Calculations on CoNi₃Si₈ in Cmmm (+1.5% uniaxial strain parallel to [001]) with MACE-MPA-0 (machine-learned potential) yield a volume of 13 Å³ per atom.